First-principles data

Q: What does Stillinger-Weber (force field) give for CdHg₄S₂Se₃ (space group Imm2, No. 44) (remark: without LO-TO splitting)?
A: The highest zone-center phonon frequency is 354 cm⁻¹.

Task: estimate the DFT-r2SCAN result for C₄H₅N₃O₅ (space group P1̄, No. 2) (at 2 GPa) (remark: doubtful).
Answer: mean electron effective mass 4.83 electron masses